Simulation summary

RPBE predicts that a Si dangling bond (three O back bonds) near the SiO2/Si(001) interface (model 3) (3.6 Å into the amorphous SiO2 from interface 2, total charge 0, reaction: Si• + H2 → Si-H + H) (remark: one path at one site in one model; the same calculation in HSE06 missed its lab check) has an energy of the initial state relative to the neutral dangling bond alone and H2 in the gas of 0.11 eV, an energy of the transition state relative to the neutral dangling bond alone and H2 in the gas of 0.65 eV, an energy of the final state relative to the neutral dangling bond alone and H2 in the gas of 0.65 eV and a reaction energy from separated reactants to separated products of 0.52 eV.
HSE06 hybrid DFT gives a Si dangling bond (backed by three Si, a centre of the Pb family) near the interface of HfO2/SiO2 on Si(110) (0.7 Å into the Si from interface 1, the upper (110) face of Si against SiO2, total charge 0, reaction: Si• + H2 → Si-H + H) (remark: one path at one site in one model; an end point may not be fully relaxed; this method missed its lab check) an energy of the initial state relative to the neutral dangling bond alone and H2 in the gas of 0.23 eV, an energy of the transition state relative to the neutral dangling bond alone and H2 in the gas of 1.24 eV, an energy of the final state relative to the neutral dangling bond alone and H2 in the gas of 1.18 eV and a reaction energy from separated reactants to separated products of 1.12 eV.
HSE06 hybrid DFT gives a near-interface Ge dangling bond with two Si and one Ge back-bonds at SiO2 on strain-relaxed Si0.75Ge0.25(001) (0.9 Å into the Si0.75Ge0.25 from interface 1, total charge 0, reaction: Ge• + H2 → Ge-H + H) (remark: one path at one site in one model; the released atom ends up bonded, not free; an end point may not be fully relaxed; this method missed its lab check) an energy of the initial state relative to the neutral dangling bond alone and H2 in the gas of 0.06 eV, an energy of the transition state relative to the neutral dangling bond alone and H2 in the gas of 1.30 eV, an energy of the final state relative to the neutral dangling bond alone and H2 in the gas of 0.82 eV and a reaction energy from separated reactants to separated products of 1.27 eV.
r²SCAN+rVV10 gives an N-Ga3 dangling bond near the polar GaN/SiO2 interfaces (1.0 Å into the GaN from interface 2, the N face, (000-1), of GaN against SiO2, total charge 0, reaction: N• + H2 → N-H + H) (remark: one path at one site in one model; the reactants have a lower arrangement; not checked against measurements) an energy of the initial state relative to the neutral dangling bond alone and H2 in the gas of 0.61 eV.
RPBE predicts that an N dangling bond (backed by three Ga) near the interface of HfO2 on GaN(0001) (1.1 Å into the GaN from interface 2, the N face, (000-1), of GaN against HfO2, total charge 0, reaction: N• + H2 → N-H + H) (remark: one path at one site in one model; the start is hardly a minimum; the released atom ends up bonded, not free; not checked against measurements) has an energy of the initial state relative to the neutral dangling bond alone and H2 in the gas of 1.16 eV.
r²SCAN+rVV10 predicts that a near-interface N dangling bond with two Si back bonds for Si3N4 on polar-oriented GaN (4.8 Å into the amorphous Si3N4 from interface 2, the N face, (000-1), of GaN against Si3N4, total charge 0, reaction: N• + H2 → N-H + H) (remark: one path at one site in one model; not checked against measurements) has an energy of the initial state relative to the neutral dangling bond alone and H2 in the gas of 0.30 eV, an energy of the transition state relative to the neutral dangling bond alone and H2 in the gas of 0.36 eV, an energy of the final state relative to the neutral dangling bond alone and H2 in the gas of -0.12 eV and a reaction energy from separated reactants to separated products of -0.03 eV.
r²SCAN+rVV10 predicts that a Ge dangling bond back-bonded to three Ge atoms near the GeO2/Ge(001) interface (model 2) (0.2 Å into the Ge from interface 2, total charge 0, reaction: Ge• + H2 → Ge-H + H) (remark: one path at one site in one model; the released atom ends up bonded, not free; not checked against measurements) has an energy of the initial state relative to the neutral dangling bond alone and H2 in the gas of 0.07 eV, an energy of the transition state relative to the neutral dangling bond alone and H2 in the gas of 1.48 eV, an energy of the final state relative to the neutral dangling bond alone and H2 in the gas of 0.23 eV and a reaction energy from separated reactants to separated products of 1.61 eV.
r2SCAN meta-GGA predicts that a Ge dangling bond (backed by three Ge) near the interface of Al2O3 on Ge(001) (0.6 Å into the Ge from interface 2, the lower (001) face of Ge against Al2O3, total charge 0, reaction: Ge• + H2 → Ge-H + H) (remark: one path at one site in one model; the released atom ends up bonded, not free; an end point may not be fully relaxed; not checked against measurements) has an energy of the initial state relative to the neutral dangling bond alone and H2 in the gas of 0.17 eV, an energy of the transition state relative to the neutral dangling bond alone and H2 in the gas of 1.58 eV and a reaction energy from separated reactants to separated products of 1.66 eV.
r²SCAN+rVV10 predicts that a Si dangling bond (backed by three Si, a centre of the Pb family) near the interface of Si2N2O on Si(001) (0.8 Å into the Si from interface 1, total charge 0, reaction: Si• + H2 → Si-H + H) (remark: one path at one site in one model; the released atom ends up bonded, not free; an end point may not be fully relaxed; the path dips below its start; the same calculation in HSE06 missed its lab check) has an energy of the initial state relative to the neutral dangling bond alone and H2 in the gas of 0.28 eV.
HSE06 hybrid DFT predicts that a near-interface N dangling bond back-bonded to two Al and one Ga for Si3N4 on polar Al0.25Ga0.75N faces (0.8 Å into the Al0.25Ga0.75N from interface 2, the N face, (000-1), of Al0.25Ga0.75N against Si3N4, total charge 0, reaction: N• + H2 → N-H + H) (remark: one path at one site in one model; the released atom ends up bonded, not free; the start is hardly a minimum; not checked against measurements) has an energy of the initial state relative to the neutral dangling bond alone and H2 in the gas of 0.40 eV.
LC-ωPBE predicts that a near-interface N dangling bond back-bonded to three Ga atoms in Al2SiO5/GaN(0001) (1.0 Å into the GaN from interface 2, the N face, (000-1), of GaN against Al2SiO5, total charge 0, reaction: N• + H2 → N-H + H) (remark: one path at one site in one model; not checked against measurements) has an energy of the initial state relative to the neutral dangling bond alone and H2 in the gas of 0.19 eV, an energy of the transition state relative to the neutral dangling bond alone and H2 in the gas of 0.52 eV, an energy of the final state relative to the neutral dangling bond alone and H2 in the gas of -0.33 eV and a reaction energy from separated reactants to separated products of -0.42 eV.
RPBE predicts that a near-interface Si dangling bond with three C back-bonds at SiO2/4H-SiC(1-100) (0.3 Å into the 4H-SiC from interface 2, total charge 0, reaction: Si• + H2 → Si-H + H) (remark: one path at one site in one model; the same calculation in HSE06 missed its lab check) has an energy of the initial state relative to the neutral dangling bond alone and H2 in the gas of 0.41 eV and a reaction energy from separated reactants to separated products of 1.03 eV.
r2SCAN meta-GGA predicts that a Ge dangling bond (backed by two Ge and one Si) near the interface of SiO2 on relaxed Si0.25Ge0.75(001) (0.5 Å into the Si0.25Ge0.75 from interface 2, total charge 0, reaction: Ge• + H2 → Ge-H + H) (remark: one path at one site in one model; the released atom ends up bonded, not free; the reactants have a lower arrangement; the same calculation in HSE06 missed its lab check) has an energy of the initial state relative to the neutral dangling bond alone and H2 in the gas of 0.67 eV.
HISS gives a Si dangling bond (backed by two Si and one Ge, a centre of the Pb family) near the interface of SiO2 on Si0.5Ge0.5(001) with the in-plane lattice parameter of the Si0.5Ge0.5 fixed to that of Si (0.9 Å into the Si0.5Ge0.5 from interface 1, total charge 0, reaction: Si• + H2 → Si-H + H) (remark: one path at one site in one model; the released atom ends up bonded, not free; the reactants have a lower arrangement; the same calculation in HSE06 missed its lab check) an energy of the initial state relative to the neutral dangling bond alone and H2 in the gas of 0.09 eV.